Calculated properties

tetragonal MgOsSi (space group P4/nmm, no. 129), wavelength: 633, thickness: 10 / r2SCAN meta-GGA / least plasma energy over polarisations: 1.35 eV / reflectance at 633 nm: 57 % / plasmonic quality −ε1/ε2 at 633 nm: 0.19 / lightness L*: 76 / redness a*: 4 / yellowness b*: 11
CuBe (space group Pm-3m), wavelength: 633, thickness: 10 / r2SCAN+rVV10 / least plasma energy over polarisations: 9.75 eV / width of the clear window above the lowest plasmon: 0.00 eV / reflectance at 633 nm: 96 % / plasmonic quality −ε1/ε2 at 633 nm: 12.17 / lightness L*: 98 / redness a*: -3